Calculated properties

Calculations on a neutral tantalum monovacancy (V_Ta) in Mg₂FeTaO₆ (R3) (periodic cell with 40 atoms) with HSE06 hybrid DFT (remark: not the ground state) yield a theoretical widest gap in the density of states around EF of 1.871 eV, a theoretical E_LUMO − E_HOMO of 0.000 eV, a total spin moment ms of the cell of 15 μB and a highest spin magnetic moment among all atomic sites of 4.219 μB. Calculations on a substitutional calcium impurity at the magnesium site (Ca_Mg) in ordered Mg₀.₅Hg₀.₅O (R3̄m) (1 of 13 replaced) with r2SCAN+rVV10 yield a theoretical widest gap in the density of states around EF of 2.360 eV and a theoretical E_LUMO − E_HOMO of 2.360 eV.